When the (10-10) Ga2Ni3Mn surface (P-3m1) (3.5 Å thick layer) is calculated with PBEsol+SOC, the workfunction is 4.56 eV. When a (111)-oriented slab of WFr2Br6 (≈12-Å-thick layer with the outermost Br substituted by I, indices in the ordered crystal's lattice basis) is calculated with HSEsol, the workfunction is 4.39 eV. We ran HSE06 on the (100) surface of PdIn (C2/m) (6.6 Å film) and found that its workfunction is 4.20 eV. When the (11-20) InSc2S surface (R3m) (7.0 Å thick layer) is calculated with rev-vdW-DF2, the workfunction is 3.31 eV. We ran SOGGA on the (110) CoB surface (I4_1/amd) (6.2 Å thick layer) and found that its workfunction is 5.32 eV. We ran v2-sregTM on the (110) AuPt2Fe surface (P4/mmm) (7.8 Å thick layer) and found that its workfunction is 5.15 eV. We ran mBEEF on the (110) SnZn2Au8 surface (C2/m) (7.7 Å thick layer) (remark: doubtful: the cells may differ in a second way, such as a distortion that only some of them made, so their differences needn't come from the stated change) and found that its workfunction is 4.65 eV. When the (100) Pd7V5 surface (C2/m) (12.2 Å thick layer) is calculated with LDA, the workfunction is 4.57 eV. We ran HSE06 on a (001)-oriented slab of CsBH4 (≈14-Å-thick layer with the outermost H substituted by Br, indices in the ordered crystal's lattice basis) (remark: doubtful: this k-mesh is coarse for a metal) and found that its workfunction is 2.38 eV. We ran PBEsol on a (11-20)-oriented slab of Ge4C (roughly 7 Å in thickness, a {110} face of the cubic parent, outermost germanium substituted with tin) and found that its workfunction is 4.30 eV. We ran r2SCAN on the (001) surface of Mg5Rh6Cu (Immm) (13.0 Å film) and found that its workfunction is 4.26 eV. When the (100) SnIn2ZnSr surface (I4mm) (9.5 Å thick layer) is calculated with BEEF-vdW, the workfunction is 4.02 eV. We ran TM on the (110) Cu3Pd2Y2 surface (C2/m) (7.7 Å thick layer) and found that its workfunction is 3.29 eV. When the (100) Co2ZrP2 surface (I4/mmm) (7.3 Å thick layer) is calculated with HSE06 (remark: doubtful), the workfunction is 4.36 eV. We ran PBEsol on the (010) InCu2Se2S surface (Cc) (11.7 Å thick layer) and found that its workfunction is 5.44 eV. We ran r2SCAN+rVV10+SOC on the (001) Cu2Au surface (I4_1/amd) (11.5 Å thick layer) and found that its workfunction is 4.93 eV. When the (100) BiIn surface (P4/nmm) (12.2 Å thick layer) is calculated with r2SCAN+D3(BJ), the workfunction is 4.11 eV. When the (110) CoSc2Mg surface (P4/mmm) (4.4 Å thick layer) is calculated with PBEsol, the workfunction is 3.39 eV. We ran LDA on the (110) surface of Ti5Rh4Pt (P4/mmm) (8.2 Å film) and found that its workfunction is 4.10 eV. When the (101) ZnSr2Ba2 surface (I4/mmm) (12.1 Å thick layer) is calculated with PBEsol, the workfunction is 2.39 eV. When a (0001)-oriented slab of W3Nb4 (roughly 13 Å in thickness, a {111} face of the cubic parent, outermost tungsten substituted with vanadium) is calculated with PBEsol, the workfunction is 4.05 eV. We ran r2SCAN on the (001) Y2Ge3 surface (Immm) (8.3 Å thick layer) and found that its workfunction is 2.26 eV. When the (110) In5S7 surface (C2/m) (10.8 Å thick layer) is calculated with PBEsol, the workfunction is 5.29 eV. When the (100) surface of SrCrNiP2 (I-4m2) (7.6 Å film) is calculated with r2SCAN (remark: doubtful), the workfunction is 4.00 eV. We ran PBEsol on the (100) surface of Hf2WSi2 (P4/mbm) (13.2 Å film) and found that its workfunction is 4.16 eV. We ran HSE03 on the (11-20) PtCo2Te6 surface (P-31m) (6.7 Å thick layer) and found that its workfunction is 5.21 eV. We ran PBEsol on the (110) Zn4AgAu5 surface (P4/mmm) (4.3 Å thick layer) and found that its workfunction is 4.65 eV. We ran PBEsol on the (100) Ti2HfO surface (Cmmm) (9.2 Å thick layer) and found that its workfunction is 4.01 eV. When the (100) InRh3 surface (Pmmn) (6.8 Å thick layer) is calculated with HSE12, the workfunction is 4.43 eV. We ran mBEEF on the (110) ordered LaSe0.8S0.2 surface (I4/mmm) (9.0 Å thick layer) and found that its workfunction is 2.28 eV. We ran HSE06 on the (100) CuRuCaSi2 surface (I-4m2) (9.9 Å thick layer) and found that its workfunction is 4.01 eV. We ran r2SCAN on the (110) surface of Mn3Au4 (I4/mmm) (4.7 Å film) (remark: not the ground state) and found that its workfunction is 4.44 eV.